Computed values

Task: estimate the r²SCAN result for Cu2 Rh1 Y3 in #164.
Answer: unscreened plasma energy of the conduction electrons 5.15 eV, smallest eigenvalue of the unscreened plasma frequency tensor 5.04 eV, lowest volume plasmon energy Ep 11.92 eV, negative of the ratio of the real to the imaginary part of the permittivity at 633 nm 0.44, fraction of incident sunlight absorbed by an opaque specimen 41 % and luminous transmittance of a 10 nm thick film 45 %

Q: What does r2SCAN+rVV10 give for Pd1 Rh1 Se4 in #10?
A: The unscreened plasma energy of the conduction electrons is 3.93 eV, the smallest eigenvalue of the unscreened plasma frequency tensor is 3.15 eV, the lowest volume plasmon energy Ep is 6.10 eV, the fraction of incident sunlight absorbed by an opaque specimen is 41 %, the luminous transmittance of a 10 nm thick film is 20 % and the energy width ΔE of the hyperbolic window is 0.00 eV.

Task: estimate the r²SCAN result for Ag5 Ba2 Zn5 in #47.
Answer: unscreened plasma energy of the conduction electrons 5.15 eV, smallest eigenvalue of the unscreened plasma frequency tensor 3.94 eV, lowest volume plasmon energy Ep 8.38 eV, negative of the ratio of the real to the imaginary part of the permittivity at 633 nm 0.94, fraction of incident sunlight absorbed by an opaque specimen 26 % and luminous transmittance of a 10 nm thick film 33 %

Q: What does r²SCAN give for Bi1 Ni1 Zn1 in #11?
A: The unscreened plasma energy of the conduction electrons is 4.72 eV, the smallest eigenvalue of the unscreened plasma frequency tensor is 3.82 eV, the lowest volume plasmon energy Ep is 14.53 eV, the negative of the ratio of the real to the imaginary part of the permittivity at 633 nm is 0.39, the fraction of incident sunlight absorbed by an opaque specimen is 37 % and the luminous transmittance of a 10 nm thick film is 23 %.